crystal	symmetry	functional	states at the Fermi level [per eV per atom]
La-Ag-Sn compound La4Ag3Sn	I4/mmm, tetragonal	r²SCAN	0.88
CaPt5Si2 (calcium platinum silicide)	Immm, orthorhombic	r²SCAN	0.31
Sc4GaPSe2	P2/m, monoclinic	r²SCAN	0.24
V-Co-Ir compound V2CoIr9	P4/mmm, tetragonal	r²SCAN	0.62